* Ge$_{7}$Si$_{5}$ in Pm: r2SCAN meta-GGA unit cell dimension a 6.816 Å, cell length b 3.938 Å, unit cell dimension c 9.641 Å